Calculated properties

With RPBE//rev-vdW-DF2, we obtain for CHNC(CH3)NC* on Ru(0001) (remark: the same calculation in rev-vdW-DF2 missed its lab check) a formation energy (against CH4(g), NH3(g) and H2(g)) of 6.14 eV. Calculations on CH3O adsorbed on Ir(111) precovered with 7.8 Cl per nm² (1.03 nm² cell) with RPBE//rev-vdW-DF2 (remark: the same calculation in rev-vdW-DF2 missed its lab check on clean surfaces; the layer rearranges into a higher form than its reference, and a lower one may exist; the search may have missed a lower arrangement of the layer) yield a formation energy (against CH4(g), H2O(g) and H2(g)) of 2.79 eV and a change in adsorption energy from the clean surface (positive if weaker) of 0.80 eV. Calculations on W(C6H6) adsorbed on W(110) with optB88-vdW//rev-vdW-DF2 (remark: the same calculation in rev-vdW-DF2 missed its lab check) yield a formation energy (against W(s), CH4(g) and H2(g)) of 5.56 eV. Calculations on an O vacancy in amorphous InGaZnO4 (cooled at 3 K/ps) (mean over sites, Fermi level at the conduction band minimum, against ½O2) with r2SCAN meta-GGA (remark: a learned potential made the glass; not checked against measurements) yield a formation energy (charge +2) of 3.11 eV. Calculations on an interstitial N2 molecule in a-InGaZnO of composition In:Ga:Zn = 3:1:1 (void-adjacent site where it sits as molecular N2 in charge state 0, neither N bonded to a metal, EF at the CBM, relative to N2 gas) with HSE06 hybrid DFT (remark: a learned potential made the glass; not checked against measurements; without dispersion; one site in one model) yield a formation energy (charge 0) of 1.04 eV. Calculations on incoming C atom adsorbed on Mo(110) with 7.1 CO per nm² already on the surface (1.12 nm² surface supercell) with rev-vdW-DF2 (remark: this method missed its lab check on clean surfaces; the layer rearranges into a higher form than its reference, and a lower one may exist) yield a formation energy (against CH4(g) and H2(g)) of 1.09 eV and a change in adsorption energy from the clean surface (positive if weaker) of 0.22 eV. With HISS, we obtain for an interstitial H atom near the interface of a SiO2 layer on Si(001) (7.1 Å into the Si from interface 1, bonded to 2 Si at charge +1, bonded to 1 Si at charge -1, Fermi level at the VBM of Si, against H2 molecules) (remark: one site in one model; not checked against measurements) a formation energy (charge +1) of 0.68 eV and a formation energy (charge 0) of 1.87 eV. With HSE06 (relaxed in HSE06), we obtain for an interstitial N2 molecule in a-InGaZnO of composition In:Ga:Zn = 1:4:1 (located by a void, where at net charge 0 it sits as N2 in molecular form, one N free of metal bonds and the other forming a 2.48 Å In–N bond, electron chemical potential at the CBM, referred to gaseous N2) (remark: a learned potential made the glass; not checked against measurements; without dispersion; one site in one model) a formation energy (charge 0) of 1.74 eV. With rev-vdW-DF2, we obtain for atomic H adsorbed on Rh(111) precovered with 9.9 O per nm² (1.01 nm² cell) (remark: this method missed its lab check on clean surfaces; the search may have missed a lower arrangement of the layer) a formation energy (against H2(g)) of -0.05 eV and a change in adsorption energy from the clean surface (positive if weaker) of 0.47 eV. Calculations on V_OH defect (one H inside an O vacancy) in a-In-Ga-Zn-O with In:Ga:Zn = 1:3:2 (mean over 3 sites with 2 In + 1 Ga + 1 Zn around the site, Fermi level at the conduction band minimum, against ½O2 and ½H2) with HSE06 hybrid DFT (remark: a learned potential made the glass; not checked against measurements; some of its traps are shallow in r2SCAN, and may ionise in a larger cell) yield a formation energy (charge -1) of 4.17 eV. With HSE06 (relaxed in HSE06), we obtain for Cl on O's site in amorphous In-Ga oxide (In:Ga = 1:5) (at an O site originally bonded to Ga at 1.83 Å, Ga at 1.95 Å, Ga at 1.95 Å, Fermi level at the conduction band minimum, against ½Cl2 and ½O2) (remark: a learned potential made the glass; not checked against measurements; one site in one model) a formation energy (charge +1) of 2.20 eV and a formation energy (charge -1) of 3.13 eV. Calculations on amorphous gallium zinc oxide (1:1 Ga:Zn) with one O replaced by N (O site, original bond lengths 1.83 Å (Ga) and 1.97, 2.07, 2.31 Å (Zn), Fermi energy at the CBM, relative to ½N2 and ½O2) with HSE06 hybrid DFT (remark: a learned potential made the glass; not checked against measurements, and a related check on crystals missed; a single hole may be bound too weakly; one site in one model) yield a formation energy (charge 0) of 4.74 eV. Calculations on Hf(HCl)(NH) on the Hf/N-terminated (100) surface of HfN with optB88-vdW//rev-vdW-DF2 (remark: the same calculation in rev-vdW-DF2 missed its lab check; the program warned about an electronic state; some starts fell apart, so it may be short-lived) yield a formation energy (against Hf(s), HCl(g), NH3(g) and H2(g)) of -0.29 eV. Calculations on interstitial F in amorphous Ga-Zn oxide (Ga:Zn = 5:1) (at a site where it rests at charge -1 as a fluoride ion, with F bonded to Ga at 1.95 Å, Ga at 2.09 Å, Fermi level at the conduction band minimum, against ½F2) with HSE06 (relaxed in HSE06) (remark: a learned potential made the glass; not checked against measurements; one site in one model) yield a formation energy (charge -1) of -3.39 eV. With HISS, we obtain for a near-interface O vacancy in a-Al2O3/β-Ga2O3(-201) (3.4 Å into the amorphous Al2O3 from interface 2, at a site bonded to 3 Al, Fermi level at the VBM of β-Ga2O3, against O2 molecules) (remark: one site in one model; a nearby site is lower; a lower state of another sort isn't counted; a lower structure may be missing; not checked against measurements) a formation energy (charge +2) of -2.97 eV. With HISS, we obtain for an interstitial N2 molecule in a-InGaZnO of composition In:Ga:Zn = 4:1:1 (vs. gas-phase N2, Fermi level set to the CB edge, site by a void, relaxed structure for q = 0: N2 molecule, r(N–In) = 2.41 Å at one end, no N–metal bond at the other) (remark: a learned potential made the glass; not checked against measurements; without dispersion; one site in one model) a formation energy (charge 0) of 0.80 eV. Calculations on CF3C(O)2CHC(O)CF2O adsorbed on Cu(111) with rev-vdW-DF2 (remark: this method missed its lab check) yield a formation energy (against H2O(g), CH4(g), HF(g) and H2(g)) of 10.26 eV. With optB88-vdW//rev-vdW-DF2, we obtain for cyclo[CH2CH2CH2CH2CH2CH] adsorbed on Ni(111) (remark: the same calculation in rev-vdW-DF2 missed its lab check) a formation energy (against CH4(g) and H2(g)) of 3.92 eV. With optB88-vdW//rev-vdW-DF2, we obtain for an adsorbed H atom on Si-terminated tetragonal MoSi2(112) in the presence of preadsorbed Cl (4.8 atoms nm⁻²) (1.24 nm² surface supercell) (remark: the same calculation in rev-vdW-DF2 missed its lab check on clean surfaces) a formation energy (against H2(g)) of -0.19 eV and a change in adsorption energy from the clean surface (positive if weaker) of 0.35 eV. With rev-vdW-DF2, we obtain for SiH2I adspecies on the Si termination of CoSi2(111) (remark: this method missed its lab check) a formation energy (against SiH4(g), HI(g) and H2(g)) of -1.80 eV. With r2SCAN meta-GGA, we obtain for Cl on O's site in amorphous Ga-Zn oxide (Ga:Zn = 1:5) (at an O site originally bonded to Zn at 1.82 Å, Zn at 2.05 Å, Zn at 2.12 Å, Zn at 2.18 Å, Fermi level at the conduction band minimum, against ½Cl2 and ½O2) (remark: a learned potential made the glass; not checked against measurements; one site in one model; in a larger cell the conduction band may take its electrons) a formation energy (charge -1) of 1.78 eV. Calculations on V_O defect in the interface region of a-HfO2 on a-InGaZnO4 (site with 2 Ga and 1 In neighbors in amorphous InGaZnO4, 6.3 Å away from interface 1, electron chemical potential at the a-InGaZnO4 VBM, with respect to O2 molecules) with HSE06 hybrid DFT (remark: one site in one model; not converged with the cell's size; not checked against measurements) yield a formation energy (charge +1) of 2.05 eV. With DD-PBE0, we obtain for one excess H2O in molecular or dissociated (2 OH) form in a-InGaZnO (In/Ga/Zn = 2/3/1) (at a site beside a void where it rests at charge 0 as two hydroxyls, with O bonded to Ga at 1.93 Å, In at 2.21 Å, and O bonded to Zn at 2.04 Å, In at 2.19 Å, Fermi level at the conduction band minimum, against water vapour) (remark: a learned potential made the glass; not checked against measurements, and a related check on crystals missed; without dispersion; one site in one model) a formation energy (charge 0) of -1.61 eV. With DD-PBE0, we obtain for an O-O dimer formed by self-trapped holes (peroxide, defect charge +2) in a-In2O3 (on atoms up to a few Å from an O site at the VB top, whose original bonds to In measured 2.06, 2.12 and 2.35 Å, Fermi level at the CB bottom, compared with the defect-free film) (remark: a learned potential made the glass; not checked against measurements, and a related check on crystals missed; one site in one model) a formation energy (charge +2) of 2.05 eV. Calculations on V_Ge near the fully strained Si0.5Ge0.5/Si(001) heterointerface (7.8 Å into the Si0.5Ge0.5 from interface 1, at a site bonded to 2 Ge + 2 Si, Fermi level at the VBM of Si0.5Ge0.5, against Ge) with HSE06 hybrid DFT (remark: one site in one model; a nearby site is lower; a lower state of another sort isn't counted; not checked against measurements) yield a formation energy (charge 0) of 3.23 eV and a formation energy (charge -1) of 3.57 eV. Calculations on cyclo-CH2CH2CH2CHCHCH adsorbed on the N/Ti-terminated TiN(100) surface with RPBE//rev-vdW-DF2 (remark: the same calculation in rev-vdW-DF2 missed its lab check) yield a formation energy (against CH4(g) and H2(g)) of 6.92 eV. With rev-vdW-DF2, we obtain for HCO adsorbed on Si-terminated C49-TiSi2(021) (axes a < c < b) (remark: this method missed its lab check) a formation energy (against CH4(g), H2O(g) and H2(g)) of 1.26 eV.